First-principles data

Calculations on LaNi4Cd (F-43m, No. 216) with r2SCAN yield a crystal density of 8.93 g/cc, an energy relative to the most stable decomposition products of 31 meV per atom, an energy of cohesion of 4.15 eV atom⁻¹ and a Fermi-level density of states of 0.46 per eV per atom.

Calculations on NbCoGa5 (P4/mmm, No. 123) with BEEF-vdW yield a crystal density of 7.45 g/cc and a Fermi-level density of states of 0.42 per eV per atom.

Calculations on Na2CaCl4 (Pbam, No. 55) with r²SCAN+rVV10 yield a crystal density of 2.24 g/cc, an energy relative to the most stable decomposition products of 16 meV per atom and an energy of cohesion of 3.80 eV atom⁻¹.

Calculations on Ag2Au3SeS4 (C2/m, No. 12) with r2SCAN yield a crystal density of 7.61 g/cc, an energy relative to the most stable decomposition products of 10 meV per atom and an energy of cohesion of 3.15 eV atom⁻¹.

Calculations on CrNiSi2 (P2_1, No. 4) with r2SCAN yield a crystal density of 6.05 g/cc, an energy of cohesion of 4.66 eV atom⁻¹ and a Fermi-level density of states of 0.276 per eV per atom.

With r²SCAN+rVV10, we obtain for CuSc2PTe2 (R3m, No. 160) a crystal density of 5.29 g/cc, an energy relative to the most stable decomposition products of 94 meV per atom, an energy of cohesion of 4.63 eV atom⁻¹ and a Fermi-level density of states of 0.17 per eV per atom.

With r2SCAN, we obtain for K2Si4O9 (P-3) a crystal density of 2.30 g/cc, an energy relative to the most stable decomposition products of 21 meV per atom and an energy of cohesion of 5.90 eV atom⁻¹. Experimentally, K2Si4O9 (amorphous) has a density of 2.387 g/cm³.

With PBE, we obtain for CaC2-type LuC2 a crystal density of 8.58 g/cc, an energy relative to the most stable decomposition products of 120 meV per atom, an energy of cohesion of 6.78 eV atom⁻¹ and a Fermi-level density of states of 0.24 per eV per atom. Measurements on it find a density of 8.728 g/cm³ (X-ray).